Crystal; Space group; Theory; Remark; Energy of H2O's fragments side by side in the try's functional [eV]
MnPdO4(11-1) surface; #14; r2SCAN; on (11−1), O next to Pd, H to O; -1.63